crystal & case & functional & remark & log10 of the desorption rate constant in s⁻¹ at 200 °C & log10 of the desorption rate constant in s⁻¹ at 300 °C & log10 of the desorption rate constant in s⁻¹ at 400 °C \\
\hline
CH$_3$OH on Al/Cu-terminated η2-CuAl(001) (axis setting b < c < a) & - & detailed balance with unit sticking on rev-vdW-DF2 & this method missed its lab check on binding energies & 6.3 & 8.0 & 9.1 \\
Al(N(CH3)2)2(EtCp) adsorbed on Al-terminated Ni2Al3(10-11) & - & detailed balance with unit sticking on rev-vdW-DF2 & this method missed its lab check on binding energies; an adsorbate's ring lies on the surface, and has nearly left its metal & -13.9 & -7.6 & -3.2 \\
Ru(chd)(CO)3 adsorbed on Al/Ru-terminated RuAl(110) & chd: 1,3-cyclohexadiene & detailed balance with unit sticking on RPBE//rev-vdW-DF2 & the same calculation in rev-vdW-DF2 missed its lab check on binding energies & 6.4 & 8.9 & 10.6 \\
CF3CHO adsorbed on Ir(100) & - & detailed balance with unit sticking on optB88-vdW//rev-vdW-DF2 & the same calculation in rev-vdW-DF2 missed its lab check on binding energies & 3.8 & 6.3 & 8.1 \\
Ni(iPr-dad)2 adsorbed on Al-terminated NiAl(100) & iPr-dad: 1,4-diisopropyl-1,4-diazabutadiene & detailed balance with unit sticking on rev-vdW-DF2 & this method missed its lab check on binding energies & -7.8 & -2.8 & 0.6 \\
CH2CCHC(CH2)OH adsorbed on Ni/Si-terminated NiSi(010) (axes b < a < c) & - & detailed balance with unit sticking on RPBE//rev-vdW-DF2 & the same calculation in rev-vdW-DF2 missed its lab check on binding energies & -1.5 & 2.2 & 4.8 \\
CF$_2$O adsorbed on the Pt(111) surface & - & detailed balance with unit sticking on rev-vdW-DF2 & this method missed its lab check on binding energies & 13.2 & 13.4 & 13.5 \\
CH$_3$I(ads) on the mixed Mo–Si termination of tetragonal MoSi$_2$(110) & - & detailed balance with unit sticking on RPBE//rev-vdW-DF2 & the same calculation in rev-vdW-DF2 missed its lab check on binding energies & 12.2 & 12.6 & 12.9 \\
Cu(hfac)(vtms) adsorbed on Al/Cu-terminated θ-CuAl2(101) & hfac: hexafluoroacetylacetonate, vtms: vinyltrimethylsilane, SiC5H12 & detailed balance with unit sticking on r2SCAN+rVV10//rev-vdW-DF2 & the same calculation in rev-vdW-DF2 missed its lab check on binding energies; some starts fell apart, so it may be short-lived & -7.5 & -3.0 & 0.1 \\
CH$_3$OH adsorbate on the Si termination of HfSi(210) (axis convention b < c < a) & - & detailed balance with unit sticking on optB88-vdW//rev-vdW-DF2 & the same calculation in rev-vdW-DF2 missed its lab check on binding energies & 4.1 & 6.1 & 7.5 \\
cyclo[C(CH$_3$)(SiCl$_3$)CHCHCHCH] species on Si-terminated ZrSi$_2$(021) (indexed in the c < a < b cell) & - & detailed balance with unit sticking on optB88-vdW//rev-vdW-DF2 & the same calculation in rev-vdW-DF2 missed its lab check on binding energies & 6.6 & 8.7 & 10.2 \\
Al(CH3CH(CH2)CH3)2(N(CH3)2) adsorbed on Al-terminated D023-ZrAl3(110) & - & detailed balance with unit sticking on r2SCAN+rVV10//rev-vdW-DF2 & the same calculation in rev-vdW-DF2 missed its lab check on binding energies; some starts fell apart, so it may be short-lived & -2.6 & 1.2 & 3.9 \\
Al(CH3)3 adsorbed on Rh(100) & - & detailed balance with unit sticking on rev-vdW-DF2 & this method missed its lab check on binding energies & -5.1 & -0.9 & 2.0 \\
SiCl3OC(CH3)(CHC(CH3)(O)) adsorbed on Sc/Si-terminated ScSi(010) (axes c < a < b) & - & detailed balance with unit sticking on RPBE//rev-vdW-DF2 & the same calculation in rev-vdW-DF2 missed its lab check on binding energies; a lower, chelated state may have been missed & 2.5 & 5.4 & 7.3 \\